{"compound": "Cd2Mg2Se3Te5Zn4", "space_group": "Pm", "method": "r2SCAN", "directionally averaged hole effective mass (harmonic mean) [m_0]": 0.328, "energy relative to the composition-weighted average of MgCdZn2Te4 and MgCdZn2Se4 in their R3m forms [meV per atom]": 11.56}
{"compound": "Al2AuBaGe (100) surface", "space_group": "I4mm", "system": "6.6 Å film", "method": "r2SCAN", "electronic DOS in a window of about ±0.2 eV centered on the Fermi energy [states/eV per atom]": 0.436}